Simulation summary

We ran r2SCAN on HSE06 geometries on rhodium on the hafnium site in HfO4Zr (space group Pc, no. 7) (polar orthorhombic phase, Hf and Zr in alternate (001) planes, charge +1, spin 1, about C1 symmetry, nucleus: Zr with 7 O at 2.06 to 2.28 Å, 3.64 Å from the atom with the most spin) (remark: not checked against measurements; the sign means little, as η is near 1) and found that its quadrupolar coupling constant of ⁹¹Zr is 16.1 MHz.
When vanadium (V, which isn't a vacancy) on Zr's site in monoclinic ZrO2 (space group P21/c) (charge -1, spin 1, about C1 symmetry, nucleus: Zr with 7 O at 2.08 to 2.27 Å, 3.42 Å from the atom with the most spin) is calculated with r2SCAN on HSE06 geometries (remark: not checked against measurements), the quadrupolar coupling constant of ⁹¹Zr is -17.7 MHz.